First-principles data

compound & functional & remark & lg(k$_{fwd}$/s⁻¹) at 200 °C & lg(k$_{fwd}$/s⁻¹) at 300 °C & lg(k$_{fwd}$/s⁻¹) at 400 °C \\
\hline
dissociation of adsorbed Ru(cyclo[CCHCHCHCH])(C$_2$H$_5$)(CO)$_2$ into Ru(C$_2$H$_5$)(CO)$_2$* and cyclo[CCHCHCHCH]* on Ru(10$\bar{1}$1) & harmonic transition-state theory on RPBE//rev-vdW-DF2 & a ligand is bound by another atom than usual; an adsorbate's ring lies on the surface, and has nearly left its metal & 7.6 & 8.8 & 9.6 \\